{"compound": "3C-SiC", "space_group": "F-43m", "system": "iodine dopant on a carbon site", "method": "r²SCAN", "nearest-neighbor I-Si distance (charge state +3) [Å]": 2.39, "distance of the I atom from the lattice site, charge +3 [Å]": 0.00, "nearest-neighbor I-Si distance (charge state +2) [Å]": 2.40, "distance of the I atom from the lattice site, charge +2 [Å]": 0.05, "nearest-neighbor I-Si distance (charge state +1) [Å]": 2.43, "distance of the I atom from the lattice site, charge +1 [Å]": 0.03}